InGa5Te6 (space group Cm, monoclinic), 2D form, 2-layer slab / r2SCAN+D3(BJ) / cleavage energy: 0.25 J/m^2
BAlSb2 (space group R3m) / r²SCAN / density of states within about 0.4 eV of the Fermi energy: 0.044 states/eV per atom